Calculated properties

- Fe2Pd9Bi (P4/mmm), substitutional Au on the Pd site (site 2 of 4), 1/18 substitution: SCAN+rVV10 average DOS within approximately ±0.4 eV of the Fermi level 0.664 states/eV per atom, degree of spin polarisation around E_F -47.15 %, net spin magnetisation per cell 18.36 μB, maximum site-projected spin moment 3.565 μB
- Y2Ni2Te (P-6m2), neutral Te vacancy, 35-atom cell: DFT-PBEsol average DOS within approximately ±0.4 eV of the Fermi level 0.918 states/eV per atom
- NbSi4C5 (I-4m2): r2SCAN+D3(BJ)-ATM average DOS within approximately ±0.4 eV of the Fermi level 0.289 states/eV per atom
- Ta2NbSb (P42/mmc), Mo substituting for Nb, 1 in 8: DFT-HSE06 average DOS within approximately ±0.4 eV of the Fermi level 0.308 states/eV per atom
- LaZrNi2Ge2 (P-3m1), neutral Ni on the La site, supercell of 24 atoms: DFT-HSE06 average DOS within approximately ±0.4 eV of the Fermi level 0.329 states/eV per atom
- TaPt9Ga2 (P4/mmm), neutral N at an interstitial site, supercell of 24 atoms: DFT-HSE06 average DOS within approximately ±0.4 eV of the Fermi level 0.337 states/eV per atom
- Co3Ag2 (P3m1), substitutional Ni on the Co site (site 5 of 6), 16.7% Ni-doped: DFT-r2SCAN (remark: doubtful: the average over energy may be far from the value at the Fermi level itself, and can even change the other way) average DOS within approximately ±0.4 eV of the Fermi level 0.683 states/eV per atom
- NbW2S3Se3 (P3m1): r2SCAN+rVV10 average DOS within approximately ±0.4 eV of the Fermi level 0.255 states/eV per atom